Computed values

Q: What does rev-vdW-DF2 give for the reaction Ta(NH)F2* → TaF2* + NH* on N-terminated ε-TaN(10-11) (remark: this method puts whole depositions too far uphill)?
A: The reaction energy relative to isolated adsorbed species, without coadsorbate interactions is 0.18 eV.